interstitial H beneath the Si-terminated (011) surface of MnP-type RhSi, axes b < a < c, H adlayer of 10.1 atoms/nm² (8 per cell), minimum-energy site at depth 2.15–4.3 Å for the most weakly bound atom, with the rest left on the surface; rev-vdW-DF2 (remark: this method missed its lab check on pure metals); energy with respect to surface-adsorbed H: 1.13 eV